Computed values

When AgAuLu2Te4 (No. 4) (gap: HSE06, wavelength: 589, thickness: 500) is calculated with PBE with spin-orbit coupling, by independent particles and with the shift to HSE06's gap, the high-frequency dielectric constant in the independent-particle approximation with spin-orbit coupling is 10.52. When LiRu3Si2 (No. 139) is calculated with PBEsol, harmonic, the PBEsol frequency of the lowest zone-center optical mode (imaginary given as negative) is 117 cm^-1, the highest zone-centre vibrational frequency in PBEsol neglecting LO–TO splitting is 514 cm^-1, the PBEsol-calculated frequency of the lowest-lying cell-doubling phonon (negative for an unstable mode) is 66 cm^-1, the PBEsol frequency of the most unstable phonon mode (negative, or 0 if no mode is unstable) is 0 cm^-1, the ω_max (PBEsol phonons) is 515 cm^-1 and the mean vibrational frequency calculated with the PBEsol functional is 271 cm^-1. When chalcopyrite AgInSe2 (I-42d) is calculated with DFT (PBE), the magnetic moment is 0.00 μB per atom. We ran r2SCAN+U on KMnF3 (potassium manganese trifluoride) (No. 63) and found that its theoretical minimum direct band gap is 4.21 eV. We ran r2SCAN meta-GGA on YCuTeSe (Pnma) and found that its formation enthalpy is -1.25 eV per atom. We ran r2SCAN+U on high-temperature V3O5 (C2/c) and found that its formation enthalpy is -2.48 eV per atom. Experimentally, V3O5 (P2/c) has a formation enthalpy of -1933 kJ/mol (298 K). We ran DFT (PBE) on CaLiSb (No. 129) and found that its atomic volume is 25.2 Å3/atom. When EuF6Si (No. 132) is calculated with r2SCAN meta-GGA, the atomic volume is 12.6 Å3/atom.